According to DFT (PBE), 2H-carborundum (started as wurtzite) has a calculated min. direct gap of 3.945 eV. As measured, SiC (3C, F-43m) has a smallest direct gap of 5.8 eV (X5v-X1c critical point transition, assigned with band calculation, reflectivity). At the PBEsol+D3(BJ) level, CdGaInSe₄ (P222, orthorhombic) shows a volume of 25.6 Å³/atom. At the DFT (PBEsol) level, a two-dimensional (2D) nanosheet of HfS₂ (hafnium disulphide) shows a min. optical phonon freq. at Γ (imag. as negative) of 152.8 1/cm. According to RPBE, YB₁₂ (yttrium dodecaboride) (Fm-3m, cubic) (remark: doubtful) has a mean density of states in a window of roughly ±0.4 eV centred on EF of 0.077 states/eV per atom. At the DFT-LDA level, CoAuAg2 (Pmm2) (spins alternating (010) planes) shows a mean density of states in a window of roughly ±0.4 eV centred on EF of 0.962 states/eV per atom and a maximum local spin moment of 1.647 μ_B. According to DFT-LDA, GeNiPtSi (Pmn2₁, orthorhombic) (+3% uniaxial strain along [010]) has a mean density of states in a window of roughly ±0.2 eV centred on EF of 0.270 states/eV per atom, an energy relative to the unstrained structure of 5.172 meV per atom and a σ (uniaxial, tension positive) of 3.517 GPa. According to PBE+D3(BJ), AgLiSe (F-43m, cubic) (on the lattice of LiAgS) has a Voigt–Reuss–Hill shear modulus of 13.76 GPa, a Hill Young's modulus EH of 39.37 GPa, an elastic modulus C11 of 111.2 GPa, an elastic modulus C12 of 86.03 GPa and an elastic modulus C44 of 14.60 GPa. According to DFT-LDA, N₂ScTi (Pmmn, orthorhombic) (+2% uniaxial strain along [010]) has a mean density of states in a window of roughly ±0.2 eV centred on EF of 0.312 states/eV per atom. At the GFN1-xTB (tight binding) level, a two-dimensional (2D) nanosheet of MoS₄W (+1% biaxial strain in its plane) shows a calculated band gap of 1.48 eV. According to DFT (PBE), MoNb₃Se₈ (Pmm2, orthorhombic) (-3% biaxial strain in the (010) plane) (remark: doubtful: it includes the strain energy of another functional's geometry) has an energy relative to the unstrained structure of 29.17 meV per atom. At the PET-MAD-S 1.6+D3(BJ) (machine-learned potential) level, CdS₂Zn (R3m, rhombohedral) shows a total energy with respect to the P3m1 structure of -0.90 meV per atom. At the DFT (PBE) level, HgInO (Cmme, orthorhombic) shows a theoretical density of 7.715 g/cm³, a mean distance to the closest neighbouring atom of 2.264 Å, a unit-cell parameter a of 6.450 Å, a b of 6.815 Å, a lattice parameter c of 6.490 Å and a ⟨dNN⟩ (Hg site, 2-fold coordination) of 2.113 Å. According to r2SCAN meta-GGA, V₂S₅ (divanadium pentasulfide) (I4/mmm, tetragonal) has a theoretical density of 2.153 g/cm³, a mean distance to the closest neighbouring atom of 2.194 Å, a unit-cell parameter a of 6.111 Å, a lattice parameter c of 10.83 Å and a ⟨dNN⟩ (S site, 2-fold coordination) of 2.215 Å. Measurements on V2S5 (phase not stated) find a density of 3 g/cm³ (288 to 298 K). At the DFT (PBE) level, L10 GaTi shows a mean density of states in a window of roughly ±0.2 eV centred on EF of 0.712 states/eV per atom and an average band velocity magnitude at EF of 4.182 10⁵ m/s. According to DFT (PBE), Co₂Fe₂Ni (C2/m, monoclinic) (at 5 GPa) has a volume of 11.0 Å³/atom. According to PBE+U, Cu₁₂EuZn (Fm-3c, cubic) has a volume of 14.3 Å³/atom. According to PBE0@PBE, HfS₄Zr (P-4m2, tetragonal) has a calculated min. direct gap of 2.568 eV. At the DFT (PBEsol) level, skutterudite LaRu₄Sb₁₂ shows a volume of 23.3 Å³/atom. At the HSE06@PBE level, Ge₂SeTe (Cm, monoclinic) (Cm order with 39% unlike pairs) shows a calculated band gap of 0.52 eV. According to rev-vdW-DF2, B₅InN₅P (P3m1, trigonal) has a volume of 9.9 Å³/atom. According to r2SCAN+rVV10, Pb₄S₅Sb₂Te₂ (R-3m, rhombohedral) (-2.4% uniaxial strain along [1-100], other dimensions held) has a hole conductivity effective mass (directional harmonic mean) of 0.115 m₀, an energy relative to the unstrained structure of 4.860 meV per atom and a σ (uniaxial, tension positive) of -2.334 GPa. At the DFT (PBEsol) level, Ge₄LaV (F222, orthorhombic) shows a mean density of states in a window of roughly ±0.2 eV centred on EF of 0.666 states/eV per atom, a DOS spin polarization near EF of -12.01 % and a maximum local spin moment of 0.745 μ_B. According to DFT (PBEsol), Hf₂O₈SiSn (I-4m2, tetragonal) (+1.5% biaxial strain in the (100) plane) has a min. optical phonon freq. at Γ (imag. as negative) of -39.33 1/cm, a mean high-frequency relative permittivity of 4.409 and a polarization-averaged long-wavelength refractive index of 2.100. At the DFT (PBEsol) level, IIn₄O₄P (C2/m, monoclinic) shows a volume of 18.9 Å³/atom.